DFT results

monoclinic Hf₅NbC₅ [No. 12] / r2SCAN meta-GGA / density ρ 11.87 g/cm3 / decomposition energy (negative if stable) 75 meV atom⁻¹ / energy of cohesion 7.86 eV/atom / density of states at the Fermi level 0.26 per eV per atom
TaNi2Ru [P4/mmm] / r2SCAN meta-GGA / E_form -0.32 eV/atom